2H-MoSe2 (P63/mmc) with As on 1% of the Se sites (3.2×10²⁰ cm⁻³) (bulk layered crystal, periodic array of neutral dopants, at the undoped r2SCAN+rVV10 lattice, no spin-orbit coupling) was studied in r²SCAN on r²SCAN+rVV10 geometries (remark: not checked against measurements), where its number of valence-band holes per acceptor equals 1. Within r²SCAN with spin–orbit coupling + Boltzmann transport with a constant mean free path, D024 HfPd3 (space group P63/mmc) (r2SCAN structure) (remark: the same calculation in r2SCAN missed its lab check; a component's sign depends on the scattering that is assumed) is found to have an ordinary Hall coefficient R0 at 295 K in a weak field parallel to a (negative for electron-like carriers) of -3.61 ×10⁻¹⁰ m³/C, a low-field ordinary Hall coefficient RH at 295 K for B ∥ c of 16.5 ×10⁻¹⁰ m³/C and an ordinary Hall coefficient R0 in the weak-field limit at 295 K, averaged over directions (negative for electron-like carriers) of 3.11 ×10⁻¹⁰ m³/C. Within DFT (PBEsol), Mg (space group P63/mmc) is found to have a cohesive energy of 1.72 eV/atom. In experiments on Mg (A3 (hcp), P63/mmc), the cohesive energy is 146.4 kJ/mol (enthalpy of sublimation at 298 K). Within r2SCAN meta-GGA, an O atom (bonded to 3 In and 1 Zn; 3.66 Å from the defect) at interstitial H (charge +1; as a hydroxyl; nearest metals In at 2.6 Å, Ga at 2.6 Å, In at 2.7 Å, Ga at 2.8 Å and In at 2.8 Å) in amorphous multicomponent oxide with In, Ga and Zn cations in a mole ratio of 2:1:1 (remark: such values missed their lab check; a learned potential made the glass) is found to have a ¹⁷O quadrupolar coupling constant C_Q of 2.26 MHz and an EFG asymmetry parameter η of 0.81. Sn on Ga's site next to a vacancy of O in InGaZnO4 (space group P2/m) (with its cations ordered, in its lowest form at each charge) was studied in DD-r²SCAN (remark: the pair may not be bound; not checked against measurements), where its relaxation volume in charge state +3 with the Fermi level at the valence band maximum equals 19.9 Å3, its ΔV_rel (q = +3, EF = EC) equals 30.9 Å3, its strain derivative of the defect formation energy, dE_f/dε, for biaxial tension in the (001) plane, q = +3, EF at the VBM equals 110 meV/% and its strain coefficient of the formation energy for uniaxial stress along [100], tension positive, charge state q = +3, EF = VBM equals -15 meV/%. a silicon dangling bond (three oxygen neighbors) with added hydrogen near the interface between SiO2 and the polar faces of 4H-SiC (4.6 Å into a-SiO2 from interface 1, SiO2/4H-SiC(0001) (Si face)) was studied in r2SCAN meta-GGA (remark: one site in one model; this method missed its lab check), where its r(Si-H) at charge 0 equals 1.459 angstrom, its harmonic Si-H stretching-mode wavenumber (q = 0) equals 2346 cm-1, its Si-H stretch wavenumber with anharmonic correction, charge 0 equals 2280 cm-1, its harmonic Si–deuterium stretch wavenumber, q = 0 equals 1688 cm-1 and its anharmonically corrected Si-D stretch wavenumber for charge state 0 equals 1654 cm-1. Within PBE0-D3(BJ)/SMD//B3LYP-D4, aqueous-phase Ge–H bond breaking by F⁻ attack on a GeH(GeH3)(OH)–H cluster representing germanium (associative pathway, 3 additional explicit waters, etchant concentration 1 mol/L) (remark: this method missed its lab check; the change with temperature is unreliable; rough, as its top isn't a saddle; ωB97M-V's barriers for Ge and SiGe are far above those from measured etch rates) is found to have a common logarithm of the transition-state theory (TST) rate per bond per second in 1 molar etchant at 80 °C of -10.1. Within PBE0-D3(BJ)//ωB97X-D3(BJ), the gas-phase ion-pair formation e⁻ + GeH2Ph → GeH2⁻ + Ph⁺ + e⁻ (remark: not checked against measurements) is found to have a reaction threshold energy from thermochemistry at 0 K of 9.79 eV. The Li_i defect in alpha-Si3N4 was studied in r2SCAN meta-GGA (remark: may be far off, from a poor partition), where its Bader charge of the Li atom in charge state +1 equals 0.91 e. Within HSE06 ΔSCF on r²SCAN+rVV10 geometries, a Hf atom (in C6H18HfN3; bonded to 3 N, and to 2 O of the surface) of the adsorbed product of the step O-Hf(NEtMe)3* + NH3 → O-Hf(NH2)(NEtMe)2* + HNEtMe (earlier: Hf(NEtMe)4 binds at O-H and loses NEtMe as HNEtMe) on OH-terminated α-cristobalite SiO2(101) bearing 4.9 single Si–OH groups per square nanometer (adsorption density 0.61 nm⁻²) (remark: its lab check passed, but had no case like this; its calibration, in a metal, may not carry over; the product may have lower forms; less sure for a transition metal in a compound) is found to have a Hf 4f7/2 binding energy (referenced to the vacuum level of the adsorbate-free surface, calibrated to one measured line) of 21.04 eV. Within r²SCAN+rVV10, the reaction Hf-O + H2 → Hf-H + H-O of one molecule with one Hf-O bond in amorphous HfSiO4 (at one 2.07 Å bond picked as typical, with the attacked Hf bonded to 6 O, and the leaving O to 1 Si and 2 Hf at angles of 100° and 141° to the bond, in the product) (remark: a learned potential made the glass; other bonds change too; the attacked bond doesn't fully break) is found to have a d(Hf–O) between the attacked and leaving atoms of 2.20 angstrom, a r(Hf_attacked–H_mol) for the molecule's attacking atom of 1.98 angstrom, a H–H separation between the attacking and transferring atoms of the molecule of 3.24 angstrom and an O(leaving)–H(transferred) distance of 0.98 angstrom. Within scalar-relativistic r²SCAN, an isolated neutral Zr–Pd atom pair (lowest-energy spin-unrestricted solution found) (remark: spin-contaminated, so the true ground state's may differ) is found to have a N↑ − N↓ at 0.4 Å separation of 0.00, a N↑ − N↓ at 0.45 Å separation of 0.00 and a N↑ − N↓ at 0.7 Å separation of 2. the reaction Nb(N(CH3)2)5* → Nb(CH3NCH2)(N(CH3)2)4* + H* on Si-terminated NbSi2(10-12) was studied in harmonic transition-state theory on rev-vdW-DF2 (remark: this method missed its lab check on barriers), where its log10(kf/s⁻¹) at 200 °C equals 11.5, its log10(kf/s⁻¹) at 300 °C equals 11.9, its log10(kf/s⁻¹) at 400 °C equals 12.1, its log10 of the reverse rate constant in s⁻¹ at 300 °C, per site at unit coverages equals 7.8 and its base-10 logarithm of the reactive sticking coefficient at 300 °C equals 0.0. A nearest-neighbor C_Si–Cr_i pair in diamond cubic Si (space group #227) (ground-state configuration in each charge state) was studied in r2SCAN meta-GGA, where its defect relaxation volume for q = 0 equals -8.7 Å3, its lower bound over defect orientations of the formation energy change per unit tensile biaxial strain in the (001) plane, defect charge 0 equals 63 meV/%, its largest (most positive or least negative) strain derivative of the formation energy among defect orientations, (001) biaxial tension, q = 0 equals 73 meV/%, its dE_f/dε for uniaxial stress ∥ [110] (ε > 0 in tension, q = 0, min. over orientations) equals -42 meV/% and its strain derivative of the defect formation energy for uniaxial stress along [110] (tensile strain positive), charge state 0, maximum over defect orientations equals 101 meV/%. Within RPBE//rev-vdW-DF2, CH3C(CH2)OH(ads) → CH3C(CH)OH(ads) + H(ads) on the Mo(110) surface is found to have an activation energy from the adsorbed reactant of 0.46 eV and a transition-state energy relative to the gas-phase reactant of -0.24 eV. the reaction Ta(CH3C(CH2)(CH3)N)* → Ta* + CH3C(CH2)(CH3)N* on Si-terminated TaSi2(10-12) was studied in harmonic transition-state theory on rev-vdW-DF2 (remark: this method missed its lab check on barriers; the saddle has no imaginary mode on a rigid slab; the surface itself rearranges), where its log10(kf/s⁻¹) at 200 °C equals -4.8, its log10(kf/s⁻¹) at 300 °C equals -1.8, its log10(kf/s⁻¹) at 400 °C equals 0.2 and its log10 of the reverse rate constant in s⁻¹ at 300 °C, per site at unit coverages equals 2.5.